Q: What does r2SCAN+rVV10 give for an unsupported (111) nanosheet comprising 5 cationic layers of orthorhombic Pca21-ZrO2 (polar c axis, coverage of 1 NH3 per 46 Å² on each face) (remark: the same calculation in HSE06 missed its lab check; sensitive to the arrangement of H; the k-mesh can miss a band edge)?
A: The IE from the bulk valence band edge (P⁺ face) is 5.34 eV and the ionisation potential from the bulk valence band maximum at the negatively polarised face is 6.75 eV.

Task: estimate the r2SCAN+rVV10 result for a t-HfO2 (112) slab in vacuum (P42/nmc, 8 cation layers) (indexed with a = 3.6 Å, b = 3.6 Å, c = 5.2 Å, O adatoms in a peroxo configuration, 1 per 36 Å² cell on each face) (remark: the same calculation in HSE06 missed its lab check; the k-mesh can miss a band edge).
Answer: E_vac − E_VBM(bulk) on the side with the higher vacuum level 8.62 eV and bulk-referenced IP of the surface with the lower vacuum energy 7.55 eV